Calculated properties

DFT (r2SCAN) predicts that Cl2NNa5 (R-3m) has an E_f of -0.95 eV atom⁻¹.
r2SCAN+rVV10 gives Ni2W (Immm) an E_f of -0.04 eV atom⁻¹.
DFT (r2SCAN) predicts that AgBGeO4 (I-4) has an E_f of -1.70 eV atom⁻¹.
r2SCAN+SOC predicts that BaMgSn2Te4 (P2/m) has an E_f of -0.79 eV atom⁻¹.
DFT (r2SCAN) gives Mg2ZnCdO4 (I-4) an E_f of -2.11 eV atom⁻¹.
DFT (LDA) gives AgAu2Ga (I4/mmm) (remark: doubtful: it includes the strain energy of another functional's geometry) an E_f of -0.10 eV atom⁻¹.
HSE06+D3(BJ) predicts that Hf2S2Se4Sn (P3m1) has an E_f of -1.25 eV atom⁻¹.
DFT-PBEsol gives PdPtScZn (F-43m) an E_f of -0.88 eV atom⁻¹.
r2SCAN+D3(BJ)-ATM predicts that CsAgCdSe2 (Cmme) (remark: doubtful: it includes the strain energy of another functional's geometry) has an E_f of -0.84 eV atom⁻¹.
DFT-PBEsol gives Ga2RuZn (P4/mmm) an E_f of -0.09 eV atom⁻¹.
DFT-PBEsol predicts that Ca2Mn2Ge2C (C2/m) has an E_f of -0.37 eV atom⁻¹.
DFT (r2SCAN) gives PdPt2As2 (R-3m) an E_f of -0.37 eV atom⁻¹.
DFT (r2SCAN) predicts that Hf3ZrCN3 (P4/mmm) has an E_f of -1.72 eV atom⁻¹.
DFT (r2SCAN) predicts that AgBaTe3Y (Cmcm) has an E_f of -1.50 eV atom⁻¹.
hybrid DFT (HSE06) gives Hf3Ni2Ta (Fmm2) an E_f of -0.24 eV atom⁻¹.
rev-vdW-DF2 predicts that AlGaSe4Sr (Ama2) (remark: doubtful: it includes the strain energy of another functional's geometry) has an E_f of -1.17 eV atom⁻¹.
PBEsol+D3(BJ) gives AlAs4Ga2In3P2 (P1) an E_f of -0.22 eV atom⁻¹.
DFT (r2SCAN) predicts that CGa2 (P63/mmc) has an E_f of 0.41 eV atom⁻¹.
MS-B86bl gives AgCaSr2 (P4mm) an E_f of -0.12 eV atom⁻¹.
hybrid DFT (HSE06) predicts that AuLaSi (P63/mmc) (remark: doubtful: it includes the strain energy of another functional's geometry) has an E_f of -0.92 eV atom⁻¹.
hybrid DFT (HSE06) predicts that ordered AlP0.6Sb0.4 (R3m) (remark: doubtful: it includes the strain energy of another functional's geometry) has an E_f of -0.46 eV atom⁻¹.
PET-OMat-S (machine-learned potential) gives Ru5NiAl6 (P4/mmm) an E_f of -0.65 eV atom⁻¹.
r2SCAN+rVV10 gives Ti2FeH2 (I4/mmm) an E_f of -0.38 eV atom⁻¹.
DFT-PBEsol predicts that AgNi7 (Fm-3m) has an E_f of 0.15 eV atom⁻¹.